r²SCAN run on brownmillerite In₂Sr₂O₅ (Ima2) finished: total magnetic moment per atom = 0.00 μB/atom
r²SCAN run on Mg2IrCu3 (P63/mmc) finished: bulk modulus B0 = 126 GPa
r2SCAN+rVV10 run on Ni₁₄Y₂₁RbSi₁₄Cl₁₄ (P3̄) finished: calculated density = 4.07 g/cm³, decomposition energy (negative if stable) = -40 meV per atom, E_coh per atom = 5.27 eV atom⁻¹, Fermi-level density of states = 0.40 per eV per atom
r²SCAN run on OsCoSiP₇ (Pc) finished: optical dielectric constant calculated with r2SCAN = 18.31
r²SCAN run on ordered Hf₁.₅Zr₁.₅W₂N₃S₄Br₂F (R3) finished: heat of formation = -1.68 eV atom⁻¹
RPBE run on RhTe2 (Pa-3), (100) surface, slab: large finished: hydrogen adsorption energy calculated with the RPBE functional = -0.05 eV, ΔE_CH₃* (RPBE) = 1.08 eV, RPBE adsorption energy difference ΔE_H − ΔE_CH₃ = -1.13 eV
HSE run on CdCuGeO₄ (P4₁22) finished: highest magnetic moment on any atom = 0.76 μ_B, Js = 0.00 T, min(E_non-FM) − EFM = -6 meV per magnetic atom
r2SCAN+U run on MnNiCaO₄ (Pmc2₁) finished: volume = 10.1 Å³/atom
LDA against the same mixture relaxed again run on CdI (P-3m1), compare: mixture finished: ΔE_LDA vs. competing-phase mixture = 69 meV per atom
r²SCAN run on LaSiO₃ (P2₁/c), no spin finished: heat of formation = -3.17 eV atom⁻¹
HSE06, as a correction to r2SCAN+rVV10 run on Ga11N11HF (Pmn21), (010) surface finished: HSE06-calculated ionization energy (IE) = 8.60 eV, E_vac − E_CBM (HSE06, most stable face) = 5.13 eV
r²SCAN run on Sc3V7C8 (I4/m), interstitial H finished: binding energy of a single interstitial H atom = 1.34 eV, effective volume of one added hydrogen atom = -0.3 Å^3, change in total magnetic moment of the cell on adding one H atom = 0.00 μ_B